Simulation summary

theta-alumina, pair made of an Al-site vacancy and Hf replacing Al (V<sub>Al</sub>–Hf<sub>Al</sub>), charge +1, spin 3/2, on the Al site with 4 O at a mean 1.77 Å and the Al site with 4 O at a mean 1.77 Å, about Cs symmetry, nucleus: Al with 6 O at 1.87 to 2.00 Å, 1.89 Å from the atom with the most spin, mean of 2 alike
functional: PBEsol on HSE06 geometries
remark: the ground state is unsure
²⁷Al quadrupolar coupling constant: 3.47 MHz
Voronoi spin population of the atom: -0.005 electrons

wurtzite AlN (space group P63mc), S on N's site next to Ti on Al's site, charge +1, spin 1/2, about Cs symmetry, nucleus: Al with 3 N at 1.85 to 1.86 Å and 1 S at 2.21 Å, 3.79 Å from the atom with the most spin, mean of 2 alike
functional: PBEsol on HSE06 geometries
²⁷Al quadrupolar coupling constant: 11.2 MHz
Voronoi spin population of the atom: 0.010 electrons